Calculated properties

At the HSE06 level, tetragonal Pt2Ni(001) in No. 139 (22.0 Å thick film) shows a mean density of states in a window of roughly ±0.2 eV centred on EF of 0.367 states/eV per atom, a degree of spin polarisation around EF of -22.24 % and a maximum local spin moment of 1.362 μB. At the PBEsol level, Cu_{Ni} (site 2 of 3) in monoclinic PtNi3Ge4 in No. 6 (8.33% Cu substitution) shows a mean density of states in a window of roughly ±0.4 eV centred on EF of 0.334 states/eV per atom. According to HSE06, tetragonal TiNb2As in No. 82 has a calculated band gap of 0.00 eV. According to r²SCAN+SOC, neutral V_{In} in trigonal Sr2AuIn6 in No. 147 (simulation box of 27 atoms) has a mean density of states in a window of roughly ±0.4 eV centred on EF of 0.445 states/eV per atom. At the r2SCAN level, tetragonal ScHfZrZn3 in No. 139 shows a mean density of states in a window of roughly ±0.4 eV centred on EF of 0.636 states/eV per atom and a mixing energy relative to ScZr2Zn3 and ScHf2Zn3 in the P4/mmm structure of 0.375 meV atom⁻¹. According to r2SCAN, tetragonal Ti4FePd3 in No. 123 has a lattice constant a of 2.861 Å, a lattice constant c of 14.39 Å, a theoretical density of 7.990 g/cm^3, an average nearest-neighbor distance of 2.670 Å and a closest atom–atom distance of 2.522 Å. According to HSE06, tetragonal Sc2V2GeSi in No. 99 has a mean density of states in a window of roughly ±0.4 eV centred on EF of 0.432 states/eV per atom, a degree of spin polarisation around EF of 32.58 % and a maximum local spin moment of 0.252 μB. At the PBEsol level, a neutral Ga vacancy (site 1 of 3) in Ga3Al2N2P3 in Cm (30-atom cell) (remark: doubtful: the moment doesn't fit the electron count, so bands are partly filled on this k-mesh) shows a total spin magnetic moment of the cell of 0.618 μB and a maximum local spin moment of 0.158 μB. According to MACE-MPA-0 (machine-learned potential), ScTaAu8 in P4/m has a bulk elastic modulus of 149 GPa. According to PBEsol+DMFT, orthorhombic MnAl5Cd in No. 40 has a largest persistent d-electron local moment in the paramagnet of 0.550 μB, a largest instantaneous d-shell magnetic moment of 1.992 μB and a m*/m_band of 1.314. According to TPSS, monoclinic InAl5Sb5As in No. 6 has an effective mass of electrons of 0.10 m0. At the PBEsol level, tetragonal RuPt4Al2 in No. 107 shows a mean density of states in a window of roughly ±0.4 eV centred on EF of 0.791 states/eV per atom.